Computed values

monoclinic Ho2NdK3Te6 [C2/m, No. 12] by r2SCAN+rVV10 shifted to the HSE06 gap → n(589 nm, E ⊥ ab) 2.58, b-axis refractive index at 589 nm 2.90, refractive index along the a axis at 589 nm 2.90
triclinic WSr2K3O6 [P-1, No. 2] by r2SCAN+U shifted to the HSE06 gap → refractive index at 589 nm at 31° to the c axis 1.84, principal refractive index at 589 nm (63° from b) 1.89, RI at 589 nm (vibration direction 26° from a) 1.94
triclinic V6O7F5 [P1, No. 1] by r2SCAN+U shifted to the HSE06 gap → principal refractive index at 589 nm (21° from b) 2.92, RI at 589 nm (vibration direction 29° from a) 3.07, refractive index at 589 nm at 34° to the c axis 3.38
monoclinic barium tellurite (BaTeO3) [P21/c, No. 14] by r2SCAN+rVV10 shifted to the HSE06 gap → RI at 589 nm (vibration direction 18° from a) 1.97, b-axis refractive index at 589 nm 2.01, refractive index at 589 nm at 22° to the c axis 2.05
monoclinic Sr2Sb2O2Se3 [C2/m, No. 12] by r2SCAN shifted to the HSE06 gap → refractive index at 589 nm at 6° to the c axis 2.36, refractive index at 589 nm nearly normal to the bc plane 5.03, b-axis refractive index at 589 nm 5.89
trigonal InK3C12O12F18 [P-3, No. 147] by r2SCAN shifted to the HSE06 gap → refractive index perpendicular to the c axis at 589 nm 1.44, RI at 589 nm (along c) 1.47
hexagonal Ga3SmK3B12S12I [P6322, No. 182] by r2SCAN shifted to the HSE06 gap → refractive index perpendicular to the c axis at 589 nm 2.13, RI at 589 nm (along c) 2.17
KLuGe2O6 [C2/c] by r2SCAN shifted to the HSE06 gap → refractive index at 589 nm at 14° to the c axis 1.73, b-axis refractive index at 589 nm 1.76, RI at 589 nm (vibration direction 28° from a) 1.77
orthorhombic Ag3Tb2CsSe5 [Cmcm, No. 63] by r2SCAN+rVV10 shifted to the HSE06 gap → refractive index along the a axis at 589 nm 2.94, b-axis refractive index at 589 nm 2.89, RI at 589 nm (along c) 3.02
trigonal IrCoAcO6 [P312, No. 149] by r2SCAN+U shifted to the HSE06 gap → refractive index perpendicular to the c axis at 589 nm 3.25, RI at 589 nm (along c) 3.62
tetragonal Al2Se5 [I4/m, No. 87] by r2SCAN+rVV10 shifted to the HSE06 gap → refractive index perpendicular to the c axis at 589 nm 3.96, RI at 589 nm (along c) 2.56
monoclinic C14H6F8Si [C2/c, No. 15] by r2SCAN+rVV10 shifted to the HSE06 gap → refractive index at 589 nm at 28° to the c axis 1.49, b-axis refractive index at 589 nm 1.88, RI at 589 nm (vibration direction 16° from a) 2.03
monoclinic RbBrCl6 [C2/m, No. 12] by r2SCAN+rVV10 shifted to the HSE06 gap → b-axis refractive index at 589 nm 1.92, RI at 589 nm (along c) 1.94, refractive index n at 589 nm for polarisation normal to (100) 2.30
orthorhombic Ga6Ca5O14 [Cmc21, No. 36] by r2SCAN shifted to the HSE06 gap → refractive index along the a axis at 589 nm 1.77, b-axis refractive index at 589 nm 1.77, RI at 589 nm (along c) 1.79
orthorhombic VCu2KS4 [Ama2, No. 40] by r2SCAN shifted to the HSE06 gap → refractive index along the a axis at 589 nm 2.79, b-axis refractive index at 589 nm 2.80, RI at 589 nm (along c) 3.00
orthorhombic TlNaSe [Pnma, No. 62] by r2SCAN+rVV10 shifted to the HSE06 gap → refractive index along the a axis at 589 nm 3.38, b-axis refractive index at 589 nm 3.50, RI at 589 nm (along c) 3.68